BCo3Ge (I4/mcm)
functional: PBE
cell volume per atom: 10.8 Å3/atom

Ba2LaTaO6 (R-3)
functional: PBEsol
cell volume per atom: 15.9 Å3/atom

Bi2CoNiSi2 (R3m)
functional: LDA
cell volume per atom: 17.8 Å3/atom

Ga2AlAs3 (P3m1), +0.8% biaxial strain in the (0001) plane
functional: GFN1-xTB (tight binding)
cell volume per atom: 23.5 Å3/atom

Cr3FeSi4 (R3), +3.6% biaxial strain in the (0001) plane
functional: PBE
cell volume per atom: 12.5 Å3/atom

TaNbV2O10 (P4), +0.8% uniaxial strain along [001]
functional: SevenNet-0 (machine-learned potential)
cell volume per atom: 14.1 Å3/atom

MoN3W2 (Amm2)
functional: r2SCAN
cell volume per atom: 10.2 Å3/atom

In2Ga3P5 (C2)
functional: PBE+D3
cell volume per atom: 22.9 Å3/atom